Simulation summary

Ir<sub>2</sub>Si in Pnma, Co incorporated on the Ir sublattice (Co<sub>Ir</sub>) (site 1 of 2), site fraction 1/16 by PBEsol => substitutional energy 0.10 eV
Sn<sub>2</sub>PtFeNb<sub>2</sub> in I-42d, neutral Nb-on-Fe antisite defect (Nb<sub>Fe</sub>), supercell size: 24 atoms by vdW-DF-cx (remark: doubtful: the moment doesn't fit the electron count, so bands are partly filled on this k-mesh) => theoretical gap between the highest occupied and lowest unoccupied levels 0.000 eV
Fe5Co3Pt2 in P4/mmm, (110) surface, 7.7 Å film by PBEsol => magnetic moment per atom 2.00 Bohr magnetons per atom
Zn<sub>3</sub>Cd<sub>3</sub>SeTe<sub>5</sub> in P1, In incorporated on the Cd sublattice (In<sub>Cd</sub>) (site 2 of 3), site fraction 1/6 by LDA (remark: doubtful: it includes the strain energy of another functional's geometry) => substitutional energy 0.63 eV
Al<sub>5</sub>As<sub>2</sub>Sb<sub>3</sub> in R3m by PET-OMAD-S (machine-learned potential) => compression modulus 55 GPa
CoCr<sub>8</sub> in I4/mmm by SevenNet-l3i5 (machine-learned potential) => volume 11.5 Å³/atom
SnPb<sub>4</sub>S<sub>5</sub> in C2/m, neutral native S interstitial (S<sub>i</sub>), 30-atom cell, μ<sub>i</sub> = μ<sub>i</sub>(pure element) by vdW-DF3-opt1 (remark: doubtful: it includes the strain energy of another functional's geometry) => ΔE<sub>f</sub> 1.28 eV
Cd<sub>2</sub>SeTe in Pmn2<sub>1</sub>, (1 1 0) face, 8.0 Å thick film by PBEsol => surface formation energy 0.53 J m⁻²